Simulation summary

Formula & Case & Theory & Remark & Defect level (+2/-2) above EV of a-La2O3 [eV] \\
\hline
O_i near the a-La2O3/a-SiO2 interface & distance to interface 1 = 3.2 Å, in a-La2O3, local coordination 4 La + 1 O at q = +2, 4 La at q = -2 & HISS & one site in one model; includes a wider rearrangement of the stack; the defect moves or rebonds away from this site; not converged with the cell's size; its depth differs with its charge; the same calculation in HSE06 missed its lab check & 1.99 \\